Simulation summary

Compound; Space group; System; Theory; Remark; Result; experiment
Pt6Cu5As; Immm, no. 71; -; GGA-PBEsol; -; DOS within ~0.4 eV of EF 0.480 states/eV per atom; -
TlCuHfS3; Cmcm; -; PET-OMAD-S (machine-learned potential); -; formation enthalpy -1.0 eV/atom; -
Hf5Pt3; I4/mcm, no. 140; -; r2SCAN meta-GGA; -; "unit cell dimension a 6.783 angstrom; lattice parameter c 13.70 angstrom"; -
ordered Hf0.75Ti0.25N; C2/m, no. 12; B_{N} (site 1 of 5), 1-in-24 replacement; r2SCAN meta-GGA; -; ΔE_sub 2.1 eV; -
K2Li2ThS4; C2/m; Ca substituting for K, 1 in 8; DD-RSH-CAM; doubtful: the k-mesh, or the interpolation on it, may be too coarse; "calculated width of the largest electronic gap close to EF 3.068 eV; net magnetic moment of the simulation cell (spin only) 0.500 μB; maximum local spin moment 0.040 μB"; -
HfFeRhAl; F-43m, no. 216; (110) face, 8.6 Å slab; SevenNet-l3i5 (machine-learned potential); -; specific surface energy 1.8 J/m^2; -
In4PAs2Sb; P1, no. 1; Te_{P}, 1-in-4 replacement; DFT-LDA; -; calculated ε(lowest unoccupied) − ε(highest occupied) 0.000 eV; -
Sc4Ru2GaSn; R-3m; Al substituting for Ga, 1 in 4; r2SCAN+SOC; -; DOS within ~0.4 eV of EF 0.475 states/eV per atom; -
rocksalt cerium monoxide; -; Vac_{Ce}^{×}, Ce-rich environment, 32 atoms per supercell; HSE06 hybrid DFT; doubtful: it includes the strain energy of another functional's geometry; energy of formation 2.3 eV; -
Hf2SnS6; P-31m, no. 162; -; r2SCAN+rVV10; -; average electron effective mass 0.55 m_0; -
Pt4Cu; R-3m, no. 166; -; r2SCAN meta-GGA; -; formation enthalpy -0.1 eV/atom; -
ceria (cerium(IV) oxide); -; (111) face, 12.5 Å slab; r2SCAN+SOC; -; CBM depth below vacuum 4.5 eV; CeO2 (Fm-3m): electron affinity 4 eV (from conduction band minimum versus vacuum)